Calculations on a Ga atom (bonded to 4 O; to 5 O without the defect; 1.98 Å from the defect) at an O vacancy (charge +2; the missing O was bonded to 1 Ga and 2 Zn; nearest metals Ga at 2.0 Å, Zn at 2.1 Å, Zn at 2.7 Å, Ga at 3.1 Å and Ga at 3.1 Å) in a-InGaZnO4 (cooling rate 3 K/ps) with LAK on r²SCAN geometries (remark: such values missed their lab check; a learned potential made the glass; the structure isn't a minimum in HSE06; includes a lasting rearrangement of the glass) yield a ⁷¹Ga NMR quadrupolar coupling parameter C_Q of 29.0 MHz.